First-principles data

Crystal & Symmetry & System & Method & Remark & Energy difference ΔE with respect to the Pm arrangement having 54% dissimilar-atom pairs [meV/atom] \\
\hline
Pd3PtNi6 & Cm & Cm order with 41% unlike pairs & HISS & doubtful: it includes the strain energy of another functional's geometry & -11.57 \\
ordered HfSe1.25S0.75 & Pm, no. 6 & 46% unlike-species pairs, Pm ordering & PET-OMAD-S+D3(BJ) (machine-learned potential) & - & -0.500 \\